Simulation summary

With r2SCAN, we obtain for brookite (TiO2) (applied [010]–[001] shear of +4.5%) an electron effective mass m* of 1.57 m_0. When unstrained TiO2 (anatase, I41/amd) is measured, the electron mass is 1 m_e (smallest effective mass, slightly oxygen-deficient).